Compound & Symmetry & Functional & Bulk modulus K [GPa] \\
\hline
Y4NiCu3 & P4/mmm & PBEsol & 82 \\
Nb2CrFe & Fm-3m & HSE06 & 230 \\
Y4AgIn & P4/mmm & MACE-MPA-0 (machine-learned potential) & 50 \\
Ca₂STe₃Th & #38 & PBEsol & 31 \\